Calculated properties

At the r2SCAN+rVV10 with HSE06 band edges level, the point defect Mn_Ca in Ca2SrP2 (P-3m1) (in the growth that favours it most) shows a ΔEf(q = +3) with the Fermi energy at the VBM of 0.30 eV, a ΔEf(q = +2) with the Fermi energy at the VBM of 0.23 eV, a ΔEf(q = +1) with the Fermi energy at the VBM of 0.36 eV and a ΔEf(q = 0) with the Fermi energy at the VBM of 0.68 eV.
At the r2SCAN with HSE06 band edges level, vanadium incorporated on the Zn sublattice in ZnSr2O3 (Pnma) shows a donor ionization energy (1+/0) of 0.21 eV.